According to r2SCAN meta-GGA, TlCaZrF7 (Cmcm) has a minimum zirconium–fluorine bond distance d_min of 2.02 angstrom, a minimum calcium–fluorine bond distance d_min of 2.25 angstrom and a minimum thallium–fluorine bond distance d_min of 2.96 angstrom.

At the r2SCAN meta-GGA level, orthorhombic MgIrSn (No. 62) shows a bulk elastic modulus of 94 GPa.

According to r2SCAN+rVV10, rhombohedral Au2SnBi (No. 160) has a Bader volume averaged over Au sites of 25.5 Å³, a Bader volume averaged over Sn sites of 20.9 Å³ and a Bader volume averaged over Bi sites of 25.3 Å³.

At the r2SCAN+rVV10 level, monoclinic Ba4BiI3 (No. 13) shows a Bader volume averaged over Ba sites of 31.7 Å³, a Bader volume averaged over Bi sites of 60.7 Å³ and a Bader volume averaged over I sites of 52.6 Å³.

At the r2SCAN meta-GGA level, triclinic MgZr(PO4)2·4H2O (No. 2) shows a K/μ of 1.44, a speed of sound (longitudinal) of 5.66 km/s, a transverse speed of sound of 3.40 km/s, an average sound speed v_avg of 3.76 km/s, a T_Debye of 523 K and a glass limit of κ_lat of 1.5 W/(m·K).

According to r2SCAN meta-GGA, tetragonal Ti2Ni2InBi (No. 122) has a basal-plane hole effective mass of 1.3 m0 and a hole mass parallel to the c-axis of 1.3 m0.

According to r2SCAN meta-GGA, tetragonal Sr2MgPd4Ga3 (No. 115) has a small-sphere absorption in water over the 400–700 nm range of 34 μm²/μm³ and a small-sphere absorption in water over the 700–1350 nm range of 4.2 μm²/μm³.

At the r2SCAN+rVV10 level, orthorhombic K3In2P3 (No. 63) shows a distance to the convex hull of 24 meV/atom, a cohesive energy of 2.84 eV/atom and a mass density of 3.12 g/cm3.